DFT-r2SCAN run on MnP-type palladium monosilicide in Pnma, no. 62 (remark: not checked against measurements) finished: areal ballistic conductance for transport normal to the (111) plane = 0.549 ×10¹⁵ S/m², orientation-averaged ballistic conductance per unit area = 0.544 ×10¹⁵ S/m²